Computed values

crystal	symmetry	theory	result
YBi(PO4)2 (100) surface	I-4m2	r2SCAN	γ_surf 0.59 J/m2
CaMg2P2	P-3m1	HSE06	theoretical energy gap 2.08 eV
Ga5As3Te3	Cm	r2SCAN	volume 26.5 Å3/atom
RbMnO2	P-1	r2SCAN	bulk elastic modulus 53 GPa